Simulation summary

Calculations on Sc₂Mn₄Fe₃C₃ (C2/c) with r2SCAN yield a V_zz at the Sc nucleus of -1.37 ×10²¹ V/m², a η of the EFG at Sc of 0.85, a magnitude of the Sc quadrupole coupling constant of 7.30 MHz and a highest Sc NQR frequency of 1.44 MHz. With r2SCAN, we obtain for FeNi₅Pd₂ (I4/mmm) a V_zz at the Fe nucleus of -0.50 ×10²¹ V/m², a η of the EFG at Fe of 0.00, a V_zz at the Pd nucleus of 1.60 ×10²¹ V/m², a η of the EFG at Pd of 0.00, a magnitude of the Pd quadrupole coupling constant of 25.5 MHz and a highest Pd NQR frequency of 7.66 MHz.